According to r2SCAN with HSE06 band edges, a N_O center in O4 Sr1 Te1 in Pbcn (8d site (0.19, 0.46, 0.57)) has a number of unpaired electrons in the +1 charge state of 0.00, a number of unpaired electrons in the 0 charge state of 1 and a number of unpaired electrons in the -1 charge state of 0.00.